Computed values

Br7Mn2Rb3 (I4/mmm, tetragonal)
functional: r²SCAN+rVV10
remark: not the ground state
volume per atom: 32.0 Å3/atom

GeSnTe3 (Ima2, orthorhombic)
functional: LDA
volume per atom: 30.7 Å3/atom

W5Ir4Ni (P4/mmm)
functional: r²SCAN+rVV10
volume per atom: 14.4 Å3/atom

BaCu4O6Sr3 (P1, triclinic)
functional: HSE06
volume per atom: 19.2 Å3/atom

Ba3N6Sr3Ta2 (Pm, monoclinic)
functional: r2SCAN
volume per atom: 22.3 Å3/atom

PtSeTe (C2/m, monoclinic)
functional: PET-OMat-S (machine-learned potential)
volume per atom: 24.7 Å3/atom

Sc3RhGaAl2SnGe (Pm)
functional: HSE12
volume per atom: 18.2 Å3/atom

PdS4Ta2Te2 (C2/m, monoclinic)
functional: r²SCAN+D3(BJ)
volume per atom: 21.9 Å3/atom

AlRu4Ta2Ti (R-3m, rhombohedral)
functional: r2SCAN
volume per atom: 14.8 Å3/atom

Ca2LiS6Y3 (C2/m, monoclinic)
functional: PBEsol
volume per atom: 20.7 Å3/atom

Al5Ni2Ti (I4/mmm, tetragonal)
functional: PBEsol
volume per atom: 13.6 Å3/atom

Zr3Pt3ZnAl2 (Amm2)
functional: PET-OMat-S (machine-learned potential)
volume per atom: 17.8 Å3/atom